When Co on La's site in hexagonal La2O3 (space group P-3m1) (net spin 4 μB at charge 0 and 3 μB at charge -1) is calculated with HISS (remark: such values missed their lab check), the FWHM at 0 K of the luminescence from electron capture by a centre of charge 0 is 0.59 eV.